V_O + H near the interface of m-HfO2(001) on amorphous SiO2, 0.5 Å into the monoclinic HfO2 from interface 2
functional: r2SCAN meta-GGA
remark: one site in one model; the same calculation in HSE06 missed its lab check
(+1/-1) charge transition level above the VBM of monoclinic HfO2: 3.50 eV